Calculated properties

* Ru(10-11) with subsurface interstitial O, the most weakly bound atom of an adsorbed layer of 4.5 O atoms/nm² (3 per cell), with the others left on the surface, most stable site 2.15 to 4.3 Å deep: rev-vdW-DF2 vibrational frequency of O in the fixed host (lowest of three modes) 594 cm⁻¹, vibrational frequency of O in the fixed host (middle of three modes) 615 cm⁻¹, vibrational frequency of O in the fixed host (highest of three modes) 724 cm⁻¹